First-principles data

compound	symmetry	method	remark	formation energy [eV/atom]	expt.
trigonal Ni3Co2Cu	P-3m1, No. 164	PET-OMat-S (machine-learned potential)	-	0.14	-
orthorhombic BePb2S3	Immm, No. 71	PBEsol	-	-0.43	-
tetragonal VCo3Al2	P4/mmm, No. 123	r2SCAN+rVV10	-	-0.42	-
Ba3CaSn2Bi2	Fmmm	r2SCAN	-	-0.76	-
tetragonal BaHgAsH	P4/nmm, No. 129	PBEsol+D3(BJ)	doubtful: it includes the strain energy of another functional's geometry	-0.57	-
trigonal ZrNbMoN3	P-3m1, No. 164	MS-PBEl	-	-0.87	-
cubic Ca3Mg	Pm-3m, No. 221	HSE06	doubtful: it includes the strain energy of another functional's geometry	0.01	-
Sc2N	I41/amd	LDA	-	-1.58	-
Sr2Ge4Te5S	C2/m	PBEsol	-	-0.60	-
Ti2Ru3Al	P4/mmm	BLYP	doubtful: it includes the strain energy of another functional's geometry	-0.76	-
monoclinic Ba2Cu3AgO4	C2/m, No. 12	PBEsol	-	-1.32	-
trigonal K3HCl2	P-3m1, No. 164	r2SCAN	-	-1.58	-
tetragonal RbKAu2C4	P-4m2, No. 115	r2SCAN	-	0.09	-
tetragonal Pb2CaAsBr2Cl	P4/mmm, No. 123	PET-OMAD-S (machine-learned potential)	-	-1.05	-
orthorhombic MgScNi	Cmcm, No. 63	HSE06	doubtful: it includes the strain energy of another functional's geometry	-0.27	-
In4GaN2Sb3	R3m	PET-OMat-S (machine-learned potential)	-	0.21	-
orthorhombic WTiSi	Pmmn, No. 59	PBEsol	-	-0.51	-
tetragonal dimagnesium silicide (Mg2Si)	P4/nmm, No. 129	vdW-DF3-opt1	-	-0.09	Mg2Si (cubic, Fm-3m): formation enthalpy = -63.59 kJ/mol
rhombohedral Mg2PH	R-3m, No. 166	PET-MAD-S 1.6+D3(BJ) (machine-learned potential)	-	-0.52	-
monoclinic K2AcLaTe4	P2/m, No. 10	r2SCAN	-	-1.77	-
tetragonal Ta3TiV2C6	P4mm, No. 99	HSE06	-	-0.70	-
tetragonal Ru4CoAl5	P4/mmm, No. 123	PBEsol	-	-0.62	-
tetragonal Ti4MoIr3	P4/mmm, No. 123	PBEsol	-	-0.70	-
monoclinic Hg3Zn3S4Te2	Cm, No. 8	LDA	doubtful: it includes the strain energy of another functional's geometry	-0.40	-
BaSr3Ag4In4	Pm	HSE06	-	-0.38	-
tetragonal SbTe	I4/mmm, No. 139	r2SCAN-L	-	0.04	-
Li3UO4	I4/mmm	HSE06	-	-2.78	-
rhombohedral AgIrS2	R-3m, No. 166	LDA	-	-0.37	-
SnGe	P4/nmm	r2SCAN	doubtful: it includes the strain energy of another functional's geometry	0.40	-
SrCaAu2Sn2	P-3m1	r2SCAN+D3(BJ)-ATM+SOC	-	-0.81	-
orthorhombic MgCa2S3	Immm, No. 71	HSE06	-	-2.04	-
orthorhombic Ba2NaO3	Immm, No. 71	PBEsol	-	-1.96	-